r2SCAN meta-GGA run on MoWO6 (P4mm, tetragonal), under biaxial strain of +2.25% in the (001) plane finished: atomic volume = 14.4 Å3/atom